Simulation summary

When the Ta-V-Mn compound TaVMn2 in P4/mmm is calculated with DFT (r2SCAN), the nearest neighbours (V–Mn) is 2.52 Å and the nearest neighbours (Ta–Mn) is 2.61 Å.

When SnGe(PO4)2 in C2/m is calculated with r2SCAN + spin-orbit coupling, the valence spin splitting is 0.00 meV, the valence spin splitting coefficient α is 0.00 eV Å, the conduction spin splitting is 0.00 meV and the conduction spin splitting coefficient α is 0.00 eV Å.

When Y5PtBi2 in Pnma is calculated with r2SCAN+rVV10 (remark: metallic, and in good metals electrons carry most of the heat), the bulk over shear modulus is 1.82, the longitudinal sound speed is 3.78 km/s, the transverse sound speed is 2.13 km/s, the mean sound speed is 2.37 km/s, the Debye temperature is 232 K and the minimum lattice thermal conductivity is 0.48 W/(m K).

We ran r2SCAN+rVV10 on the La-Sn-Bi compound La2Sn3Bi3 in Pmmm and found that its interband ε2 (0.5 eV) is 110, its interband ε2 (0.75 eV) is 68, its interband ε2 (1 eV) is 33, its interband ε2 (1.25 eV) is 21, its interband ε2 (1.5 eV) is 20 and its interband ε2 (2 eV) is 22.

We ran r2SCAN+U on cesium rubidium neptunium chloride (CsRb2NpCl6) in P21/c and found that its band centre from the valence band top (filled shells, Np 5f) is -0.26 eV, its electrons per atom (filled shells, Cl 3p) is 5.6 and its band centre from the valence band top (filled shells, Cl 3p) is -3.06 eV.

We ran DFT (r2SCAN) on cesium potassium magnesium fluoride (Cs2KMg2F7) in I4/mmm and found that its electron mass (in the ab plane) is 0.64 m_e and its electron mass (along c) is 26 m_e.

When potassium gold hydride (KAuH2) in Pnma is calculated with hybrid DFT (HSE06), the theoretical least direct gap is 3.43 eV, the theoretical band gap with spin-orbit coupling is 2.92 eV and the theoretical least direct gap with spin-orbit coupling is 3.27 eV.

We ran DFT (r2SCAN) on the Sr-Au-In compound Sr2AuIn6 in P-3m1 and found that its resistivity times mean free path along worst axis is 17.6 ×10⁻¹⁶ Ω m².